Calculations on monoclinic Cs2SSe2Sn2 in #12 with r2SCAN+rVV10 yield a formation energy from the elements of -0.94 eV atom⁻¹.
With r2SCAN, we obtain for Gd(SeO3)F in P-1 a Gd 5d PDOS per atom integrated over occupied states of 1.1, a mean energy of the filled gadolinium 5d states measured from the valence band edge of -3.46 eV, a Gd 4f PDOS per atom integrated over occupied states of 7.1, a mean energy of the filled gadolinium 4f states measured from the valence band edge of -2.45 eV, a Se 4p PDOS per atom integrated over occupied states of 2.1 and a mean energy of the filled selenium 4p states measured from the valence band edge of -4.67 eV.
With r2SCAN+U, we obtain for orthorhombic CrF7Na2Ni in #74 a mh* along b of 18 m₀, a hole mass along the a-axis of 30 m₀ and a c-axis hole effective mass of 32 m₀.
Calculations on NdRhSi2 in Cmcm with r2SCAN yield a reflectance (λ = 450 nm) of 42 %, a reflectance (λ = 550 nm) of 47 %, a reflectance (λ = 633 nm) of 46 % and a reflectance (λ = 650 nm) of 46 %.
With r2SCAN, we obtain for tetragonal NbNi4P4Ti4 in #87 a zz component of the Ti electric-field-gradient tensor in its principal axis system of -2.41 ×10²¹ V/m², an EFG asymmetry (Ti) of 0.06, a Ti quadrupolar coupling constant CQ (absolute value) of 14.4 MHz, a highest Ti NQR frequency of 3.08 MHz, a zz component of the Nb electric-field-gradient tensor in its principal axis system of -1.62 ×10²¹ V/m² and an EFG asymmetry (Nb) of 0.00.
With r2SCAN, we obtain for tetragonal B2SV5 in #140 a reflectance (λ = 450 nm) of 53 %, a reflectance (λ = 550 nm) of 55 %, a reflectance (λ = 633 nm) of 55 % and a reflectance (λ = 650 nm) of 55 %.
With r2SCAN, we obtain for tetragonal Co3Ga2Nb in #123 a cell volume per atom of 12.7 Å3/atom.
Calculations on monoclinic Cs2HgSe4Zn2 in #12 with r2SCAN+SOC yield a r2SCAN band gap with spin-orbit coupling of 1.31 eV.
With r2SCAN, we obtain for orthorhombic InLa2Pt9 in #65 a L* value of 83, a CIELAB red-green coordinate a* of -2, a b* value of 5 and a CIELAB chroma C* of 6.
With r2SCAN, we obtain for orthorhombic PRhSe in #29 a second-order elastic constant C44 of 81.5 GPa, a second-order elastic constant C55 of 85.5 GPa and a second-order elastic constant C66 of 83.8 GPa.
With r2SCAN+rVV10, we obtain for tetragonal Fr4PoSe in #123 an electron effective mass of 0.27 m₀.
Calculations on orthorhombic CoPd in #65 with r2SCAN yield a plasma energy ħω_p of 5.69 eV, a Fermi velocity vF (rms) of 4.19 ×10⁵ m/s, a ρ·λ of 9.88 ×10⁻¹⁶ Ω m², a ħω_p,min of 5.34 eV, a maximum plasma frequency of 6.23 eV and a product of bulk resistivity and mean free path (ρ0λ) along the optimal axis of 8.83 ×10⁻¹⁶ Ω m².
With r2SCAN, we obtain for Ba5Pd3 in C2/m a plasma energy ħω_p of 1.74 eV, a Fermi velocity vF (rms) of 2.59 ×10⁵ m/s, a ρ·λ of 44.9 ×10⁻¹⁶ Ω m², a ħω_p,min of 1.69 eV, a maximum plasma frequency of 1.80 eV and a product of bulk resistivity and mean free path (ρ0λ) along the optimal axis of 42.5 ×10⁻¹⁶ Ω m².
Calculations on ZnGa2Al4 in P21/m with r2SCAN yield a bare conduction-electron plasma energy Ep of 9.27 eV, a lowest principal unscreened plasma frequency of 8.73 eV, an energy of the lowest-lying plasmon of 14.65 eV, a Q_LSP (−ε′/ε″) at 633 nm of 2.7, a solar-weighted absorptance of an optically thick sample of 9 % and a visible transmittance T_vis at a film thickness of 10 nm of 10 %.
With r2SCAN, we obtain for Mg2Zr2NiPtZn2 in P-4m2 a DOS at the Fermi level of 0.47 per eV per atom.
With r2SCAN+rVV10, we obtain for trigonal Br6InPbRb in #163 a zz component of the In electric-field-gradient tensor in its principal axis system of -0.57 ×10²¹ V/m², an EFG asymmetry (In) of 0.00, an In quadrupolar coupling constant CQ (absolute value) of 10.6 MHz, a highest In NQR frequency of 1.76 MHz, a zz component of the Br electric-field-gradient tensor in its principal axis system of 21.5 ×10²¹ V/m² and an EFG asymmetry (Br) of 0.78.
With r2SCAN+rVV10, we obtain for Hg6As2ICl2 in P-1 a plasma energy ħω_p of 3.34 eV, a Fermi velocity vF (rms) of 13.5 ×10⁵ m/s, a ρ·λ of 62.1 ×10⁻¹⁶ Ω m², a ħω_p,min of 0.53 eV, a maximum plasma frequency of 5.67 eV and a product of bulk resistivity and mean free path (ρ0λ) along the optimal axis of 21.9 ×10⁻¹⁶ Ω m².
Calculations on rhombohedral Cu3O6Rh in #146 with r2SCAN shifted to the HSE06 gap yield a calculated absorption onset energy minus bandgap of 0.17 eV, a direct absorption onset at α = 10 μm⁻¹ of 1.31 eV, an α at 589 nm (direct transitions only) of 82 per μm and a theoretical maximum power conversion efficiency of a 0.5 μm thick solar cell from direct absorption of 27.0 %.
With r2SCAN, we obtain for tetragonal Cu4F2La3P4 in #139 an orbital-resolved DOS at EF for La 5d (eV⁻¹ per La atom) of 0.12, an orbital-resolved DOS at EF for La 4f (eV⁻¹ per La atom) of 0.060, an orbital-resolved DOS at EF for Cu 3d (eV⁻¹ per Cu atom) of 0.11, an orbital-resolved DOS at EF for P 3p (eV⁻¹ per P atom) of 0.28 and an orbital-resolved DOS at EF for F 2p (eV⁻¹ per F atom) of 0.006.
With r2SCAN+rVV10, we obtain for monoclinic Ag2In2S3Se in #5 an energy separation ΔE to the next valence band of 0.10 eV.
Calculations on monoclinic CrIrSe4 in #14 with r2SCAN yield an orbital-resolved DOS at EF for Cr 3d (eV⁻¹ per Cr atom) of 0.54, an orbital-resolved DOS at EF for Ir 5d (eV⁻¹ per Ir atom) of 0.41 and an orbital-resolved DOS at EF for Se 4p (eV⁻¹ per Se atom) of 0.29.
Calculations on tetragonal Mg3NiSc4 in #123 with r2SCAN yield an absorption cross section per particle volume (C_abs/V) for a small sphere immersed in water, 400 to 700 nm of 24 μm²/μm³ and an absorption cross section per particle volume (C_abs/V) for a small sphere immersed in water, 700 to 1350 nm of 6.7 μm²/μm³.
With r2SCAN, we obtain for hexagonal gadolinium indate an average Bader charge of Gd of 2.18 e, an average Bader charge of In of 1.89 e and an average Bader charge of O of -1.36 e.
With r2SCAN, we obtain for Zr3TiGa2 in Cmmm a cell volume per atom of 19.3 Å3/atom.
With r2SCAN+rVV10, we obtain for monoclinic Cl6Na2RbTl3 in #12 an electron effective mass of 1.20 m₀.
Calculations on triclinic C5H10N10O2 in #2 with r2SCAN+rVV10 yield an energy separation ΔE to the next valence band of 0.07 eV.
Calculations on rhombohedral Al2Cu7Y3 in #166 with r2SCAN yield an Y 4d PDOS per atom integrated over occupied states of 2.3, an occupied Y 4d band centre relative to EF of -2.21 eV, a Cu 3d PDOS per atom integrated over occupied states of 9.7, an occupied Cu 3d band centre relative to EF of -3.34 eV, an Al 3p PDOS per atom integrated over occupied states of 2.5 and an occupied Al 3p band centre relative to EF of -3.49 eV.
Calculations on orthorhombic Ca4Mg2Sr in #65 with r2SCAN yield a L* value of 87, a CIELAB red-green coordinate a* of 3, a b* value of 10 and a CIELAB chroma C* of 10.
With r2SCAN, we obtain for hexagonal AuInTm in #189 a second-order elastic constant C11 of 167 GPa, a second-order elastic constant C12 of 61.5 GPa, a second-order elastic constant C13 of 84.6 GPa, a second-order elastic constant C33 of 105 GPa and a second-order elastic constant C44 of 67.1 GPa.
With r2SCAN shifted to the HSE06 gap, we obtain for Cu2Ga2TeS3 in C2 a n at 589 nm along the indicatrix axis 53° from the crystallographic c axis of 3.07, a b-axis refractive index at 589 nm of 3.10 and a n(589 nm) at 27° from the a axis of 3.13.
Calculations on monoclinic Ba2Cu2Sn in #15 with r2SCAN yield a Cu quadrupolar coupling constant CQ (absolute value) of 47.9 MHz, a highest Cu NQR frequency of 24.6 MHz, a zz component of the Sn electric-field-gradient tensor in its principal axis system of 8.03 ×10²¹ V/m² and an EFG asymmetry (Sn) of 0.31.
Calculations on monoclinic As2MgNi2 in #12 with r2SCAN yield a bare conduction-electron plasma energy Ep of 4.66 eV, a lowest principal unscreened plasma frequency of 3.97 eV, an energy of the lowest-lying plasmon of 17.64 eV, a solar-weighted absorptance of an optically thick sample of 45 %, a visible transmittance T_vis at a film thickness of 10 nm of 29 % and a spectral width of the hyperbolic regime of 0.00 eV.